Calculated properties

r2SCAN run on Li3B2C6 [Fmm2] finished: room-temperature resistivity = 8 uOhm cm
r2SCAN run on Pt4VTi [Pmmm, orthorhombic] finished: room-temperature resistivity = 19 uOhm cm
r2SCAN run on ZrHfO [P31m, trigonal] finished: room-temperature resistivity = 41 uOhm cm
r2SCAN run on ScSe [P6_3/mmc, hexagonal] finished: room-temperature resistivity = 67 uOhm cm
r2SCAN run on SmPd4Au5 [P4/m] finished: room-temperature resistivity = 15 uOhm cm
r2SCAN run on Sc2PS [P4/mmm] finished: room-temperature resistivity = 17 uOhm cm
r2SCAN run on Mo5Ta6Hf [P4/mmm, tetragonal] finished: room-temperature resistivity = 19 uOhm cm
PBEsol run on Ti3CN2 [Immm, orthorhombic] finished: room-temperature resistivity = 13 uOhm cm
PBEsol run on Sc5PS4 [I4/m] finished: room-temperature resistivity = 20 uOhm cm
PBEsol run on Fe4AlSi3 [Im-3m] finished: room-temperature resistivity = 8 uOhm cm
r2SCAN run on NbTiScB6 [P6_3/mmc, hexagonal] finished: room-temperature resistivity = 8 uOhm cm
r2SCAN run on Zn2CuSr [Cmcm, orthorhombic] finished: room-temperature resistivity = 18 uOhm cm
r2SCAN run on FeB2 [Pmmn, orthorhombic] finished: room-temperature resistivity = 41 uOhm cm
PBEsol run on Cs2Cl [P-3m1, trigonal] finished: room-temperature resistivity = 18 uOhm cm
r2SCAN run on AlZn6Cu6 [I4/mmm, tetragonal] finished: room-temperature resistivity = 5 uOhm cm
r2SCAN run on Zn3Be5Ni6 [P4/mmm, tetragonal] finished: room-temperature resistivity = 7 uOhm cm
PBEsol run on AlB2-type NbB2 [P6/mmm, hexagonal] finished: room-temperature resistivity = 9 uOhm cm; vs measured: resistivity 32 μΩ cm (hexagonal)
r2SCAN run on PrNiZnAl3 [P-6m2] finished: room-temperature resistivity = 29 uOhm cm
r2SCAN run on GaPt [P2_13, cubic] finished: room-temperature resistivity = 28 uOhm cm
r2SCAN run on Hf12Mg3YC4N12 [Im-3m, cubic] finished: room-temperature resistivity = 18 uOhm cm
r2SCAN run on DyCo2B2 [I4/mmm] finished: room-temperature resistivity = 12 uOhm cm
r2SCAN run on Zr8C3N4 [C2/m] finished: room-temperature resistivity = 23 uOhm cm
r2SCAN run on TiBeSi [P-6m2] finished: room-temperature resistivity = 13 uOhm cm
r2SCAN run on SmPd5Cu4 [Cmmm] finished: room-temperature resistivity = 11 uOhm cm